{"formula": "non-crystalline InGaZnO4 formed by cooling at 270 kelvin per picosecond", "case": "O atom (bonded to 2 Ga and 1 Zn; 3.24 Å from the defect) at an O vacancy with one H 4.0 Å away (charge -1; as H on metal; the missing O was bonded to 2 In and 1 Ga; the metals nearest to the vacant site are Zn at 1.7 Å, In at 2.0 Å, In at 2.5 Å, Zn at 3.0 Å and Ga at 3.5 Å)", "xc": "HSE06 on r2SCAN geometries", "remark": "such values missed their lab check; a learned potential made the glass; it may ionize in a larger cell; metals trap two of the electrons, and in HSE06 such forms are almost never as stable as charge +1", "quadrupole coupling C_Q of ¹⁷O [MHz]": 5.58}